Simulation summary

According to ωB97M-V with measured sublimation enthalpies and rev-vdW-DF2's formation energy of the solid, the reaction 2 Ni(CH2CHCH2)Cp(g) + 7 Al(CH3)3(g) + 17/2 H2(g) → Ni2Al3(s) + 2 Al(CH2CHCH2)(CH3)2(g) + 2 AlCp(g) + 17 CH4(g) (remark: this method missed its lab check) has a reaction enthalpy at 298 K of -13.71 eV.

According to ωB97M-V with measured sublimation enthalpies, the reaction Rh(hfac)(CO)2(g) + 2 HCOOH(g) → Rh(s) + CF3CHO(g) + 7 CO(g) + 1/2 H2(g) + 3 HF(g) (hfac: hexafluoroacetylacetonate) (remark: this method missed its lab check) has a reaction enthalpy at 298 K of 2.71 eV.

According to ωB97M(2) with measured sublimation enthalpies, the reaction WCl6(g) + 3 Al(CH3)3(g) → W(s) + 3 Al(CH3)Cl2(g) + 3 C2H6(g) (remark: the same calculation in ωB97M-V missed its lab check) has a reaction enthalpy at 298 K of -7.94 eV.

At the ωB97M(2) with measured sublimation enthalpies level, the reaction 1/3 Al(CH3)3(g) + 1/3 [CuCl]3(g) → Cu(s) + 1/3 AlCl3(g) + CH3(g) (remark: the same calculation in ωB97M-V missed its lab check) shows a reaction enthalpy at 298 K of 0.84 eV.

At the ωB97M-V with measured sublimation enthalpies level, the reaction Pt(CH3)3Cp(g) + 8 H2O(g) → Pt(s) + 8 CO(g) + 15 H2(g) (remark: this method missed its lab check) shows a reaction enthalpy at 298 K of 8.52 eV.

According to ωB97M(2) with measured sublimation enthalpies and rev-vdW-DF2's formation energy of the solid, the reaction Ni(dmap)2(g) + Si2H6(g) → NiSi2(s) + Hdmap(g) + CH3N(CH3)CH2C(CH3)O(g) + 3 H2(g) (Hdmap: 1-dimethylamino-2-propanol, dmap: 1-dimethylamino-2-propoxide) (remark: the same calculation in ωB97M-V missed its lab check) has a reaction enthalpy at 298 K of -0.74 eV.

According to ωB97M(2) with measured sublimation enthalpies, the reaction Ir(hfac)(CO)2(g) + 3/4 AlH3(N(CH3)3)(g) → Ir(s) + 3/4 AlH2(hfac)(g) + 1/2 CF3CHO(g) + 3/4 N(CH3)3(g) + 1/8 C2H4(g) + 2 CO(g) (hfac: hexafluoroacetylacetonate) (remark: the same calculation in ωB97M-V missed its lab check) has a reaction enthalpy at 298 K of 0.70 eV.

At the ωB97M(2) with measured sublimation enthalpies level, the reaction MoH2Cp2(g) + 13 O2(g) → Mo(s) + 10 CO2(g) + 6 H2O(g) (remark: the same calculation in ωB97M-V missed its lab check) shows a reaction enthalpy at 298 K of -57.37 eV.

At the ωB97M(2) with measured sublimation enthalpies and rev-vdW-DF2's formation energy of the solid level, the formation of solid Ti$_5$Si$_3$ via 5 Ti(N(CH$_3$)$_2$)4(g) + 6 SiH$_3$Cl(g) → Ti$_5$Si$_3$(s) + 3 SiH$_2$Cl$_2$(g) + 20 CH$_3$NCH$_2$(g) + 16 H$_2$(g) (remark: the same calculation in ωB97M-V missed its lab check) shows a reaction enthalpy at 298 K of 21.91 eV.

According to ωB97M(2) with measured sublimation enthalpies, the reaction Ru(cymene)(chd)(g) + O2(g) → Ru(s) + cyclo[C(C(CH2)(CH3))CHCHC(CH3)CHCH](g) + C6H6(g) + 2 H2O(g) (chd: 1,3-cyclohexadiene, cymene: p-cymene) (remark: the same calculation in ωB97M-V missed its lab check) has a reaction enthalpy at 298 K of -3.96 eV.

At the CCSD(T) with measured sublimation enthalpies and rev-vdW-DF2's formation energy of the solid level, the reaction NiCp(NO)(g) + AlH(CH3)2(g) → NiAl(s) + CpH(g) + HCN(g) + CO(g) + 5/2 H2(g) shows a reaction enthalpy at 298 K of -1.27 eV.

According to ωB97M(2) with measured sublimation enthalpies, the reaction Ni(Me-amd)2(g) + 8 H2O(g) → Ni(s) + 4 CO2(g) + 4 HCN(g) + 15 H2(g) (Me-amd: N,N'-dimethylacetamidinate) (remark: the same calculation in ωB97M-V missed its lab check) has a reaction enthalpy at 298 K of 8.50 eV.

At the CCSD(T) with measured sublimation enthalpies and rev-vdW-DF2's formation energy of the solid level, the reaction 2 Ni(CH2CHCH2)2(g) + 3 SiH2Cl2(g) → Ni2Si(s) + 2 SiHCl3(g) + 4 CH3CHCH2(g) shows a reaction enthalpy at 298 K of -4.78 eV.

According to ωB97M-V with measured sublimation enthalpies, the reaction Co(CH2CHCH2)(CO)3(g) + 1/2 CH3CH(CH3)OH(g) → Co(s) + 1/2 CH3C(CH3)O(g) + 3/2 CH2CCH2(g) + 3/2 CO2(g) (remark: this method missed its lab check) has a reaction enthalpy at 298 K of -0.13 eV.